{"formula": "polar orthorhombic (Pca21) HfO2 with Sn on 12.5% of the cation sites", "case": "stress-free, one SQS (Hf28Sn4O64), homogeneous switching, polar layers become spacers and spacers become polar", "xc": "HSE06 on r²SCAN+rVV10 geometries", "theoretical VBM–CBM gap (at the transition state) [eV]": 5.92}